Simulation summary

ScPd2Ga [P63/mmc] | GGA-PBEsol | frequency of the lowest Γ-point optical mode (negative values denote imaginary frequencies) 65.20 cm^-1
CaPdGe [P21/c] | GGA-PBEsol | frequency of the lowest Γ-point optical mode (negative values denote imaginary frequencies) 53.93 cm^-1
Bi₄Sb₂Se₄Te₅ [#8] | rVV10 | frequency of the lowest Γ-point optical mode (negative values denote imaginary frequencies) 33.09 cm^-1
ordered Hf₀.₂₅Zr₀.₅Ti₀.₂₅N [#187] | MACE-MPA-0 (machine-learned potential) | frequency of the lowest Γ-point optical mode (negative values denote imaginary frequencies) 106.1 cm^-1
PtPdNi2 [R-3m] | EAM (force field) | frequency of the lowest Γ-point optical mode (negative values denote imaginary frequencies) 37.59 cm^-1
MgHf₂O₅ [#63] | MACE-MPA-0 (machine-learned potential) | frequency of the lowest Γ-point optical mode (negative values denote imaginary frequencies) 61.39 cm^-1
IrCo₅ [#8] | SevenNet-0 (machine-learned potential) | frequency of the lowest Γ-point optical mode (negative values denote imaginary frequencies) 98.37 cm^-1
ordered BiSbSe₁.₅Te₁.₅ [#10] | rVV10 | frequency of the lowest Γ-point optical mode (negative values denote imaginary frequencies) 16.87 cm^-1
W2B3 [Imm2] | GGA-PBEsol | frequency of the lowest Γ-point optical mode (negative values denote imaginary frequencies) 145.4 cm^-1
MgCuSb [#186] | GGA-PBEsol | frequency of the lowest Γ-point optical mode (negative values denote imaginary frequencies) 72.28 cm^-1
Pd₃Ge₄ [#166] | MACE-MPA-0 (machine-learned potential) | frequency of the lowest Γ-point optical mode (negative values denote imaginary frequencies) 52.66 cm^-1
ordered PbS₀.₅Se₀.₅ [#31] | MACE-MPA-0 (machine-learned potential) | frequency of the lowest Γ-point optical mode (negative values denote imaginary frequencies) 24.97 cm^-1
HfZrCoAs [P21/m] | PET-OMat-S (machine-learned potential) | frequency of the lowest Γ-point optical mode (negative values denote imaginary frequencies) 86.65 cm^-1
V₅Cr₄ [#139] | GGA-PBEsol | frequency of the lowest Γ-point optical mode (negative values denote imaginary frequencies) 171.9 cm^-1
LaRu2GeN [Cmcm] | GGA-PBEsol | frequency of the lowest Γ-point optical mode (negative values denote imaginary frequencies) 107.5 cm^-1
ZrNiCuSi₂ [#119] | GGA-PBEsol | frequency of the lowest Γ-point optical mode (negative values denote imaginary frequencies) 165.3 cm^-1